Within r2SCAN + spin-orbit coupling, Sb<sub>2</sub>TeSe<sub>2</sub> (R-3m, rhombohedral) (remark: The undoped crystal's own electrons and holes change the coefficient by 10 μV/K or more up to 10¹⁹ per cm³ at 600 K and up to 10²⁰ at 900 K, and the second set's often at heavier doping and lower temperature too. Those values, of which some even have their sign reversed, hang on the gap, and on giving electrons and holes the same relaxation time. r2SCAN usually makes a gap too narrow. HSE06 gives these bands a gap of 0.50 eV) is found to have a S (undoped, 300 K) of -179 μV/K, a S (undoped, 600 K) of -57 μV/K and a S (undoped, 900 K) of -29 μV/K.
Sn3GeO5 (P21) was studied in r2SCAN + spin-orbit coupling, where its intrinsic Seebeck coefficient along the direction of highest electrical conductivity at 900 K equals -95 μV/K.